DFT results

compound; space group; theory; result; measured
TlAgTe; Pnma; r2SCAN+rVV10; "crystallographic density Dx 8.79 g/cm^3; E_compound − E_competing phases -15 meV atom⁻¹; atomisation energy per atom 2.92 eV/atom"; -
K2ZrAs2O6; R-3m; r²SCAN; "crystallographic density Dx 3.98 g/cm^3; E_compound − E_competing phases 41 meV atom⁻¹; atomisation energy per atom 4.94 eV/atom"; -
Ba5Re3O15Br; P63cm; r2SCAN+rVV10; "crystallographic density Dx 6.46 g/cm^3; E_compound − E_competing phases -92 meV atom⁻¹; atomisation energy per atom 5.91 eV/atom"; -
jadeite (NaAlSi2O6); C2/c; r²SCAN; "crystallographic density Dx 3.34 g/cm^3; E_compound − E_competing phases -6 meV atom⁻¹; atomisation energy per atom 6.11 eV/atom"; density 3.33 g/cm³ (jadeite, calculated from X-ray cell)
AuI (gold(I) iodide); P-6m2; r²SCAN; "crystallographic density Dx 6.69 g/cm^3; atomisation energy per atom 2.21 eV/atom; density of states at the Fermi level 0.026 per eV per atom"; "AuI (P42/ncm): cohesive energy 117.4 kcal/mol (298 K); AuI (tetragonal, P42/ncm): density 8.25 g/cm³"
Ti(N3)Cl3; Cm; r2SCAN+rVV10; "crystallographic density Dx 2.46 g/cm^3; E_compound − E_competing phases 336 meV atom⁻¹; atomisation energy per atom 4.17 eV/atom"; -
FeP4 (iron tetraphosphide); P21/c; r²SCAN; "crystallographic density Dx 4.18 g/cm^3; E_compound − E_competing phases 66 meV atom⁻¹; atomisation energy per atom 3.93 eV/atom"; FeP4 (monoclinic, P21/c): density 4.13 g/cm³ (298 K, X-ray density)
ZnNi2WO6; R3; r²SCAN; "crystallographic density Dx 7.45 g/cm^3; E_compound − E_competing phases 62 meV atom⁻¹; atomisation energy per atom 5.27 eV/atom"; -
LiGa2; F-43m; r²SCAN; "crystallographic density Dx 4.56 g/cm^3; atomisation energy per atom 2.65 eV/atom; density of states at the Fermi level 0.333 per eV per atom"; -
NdTaO4; P21; PBEsol; crystallographic density Dx 8.17 g/cm^3; -
CaCO3 (calcium carbonate); P6322; r²SCAN; "crystallographic density Dx 2.68 g/cm^3; E_compound − E_competing phases 12 meV atom⁻¹; atomisation energy per atom 6.07 eV/atom"; "CaCO3 (R-3c): cohesive energy 2849.3 kJ/mol (298 K, enthalpy of atomisation at 298.15 K); CaCO3 (calcite (Iceland spar), R-3c): density 2.7 g/cm³ (290 K)"
NbOBr2 (niobium oxide dibromide); C2; r2SCAN+rVV10; "crystallographic density Dx 4.89 g/cm^3; atomisation energy per atom 4.92 eV/atom"; -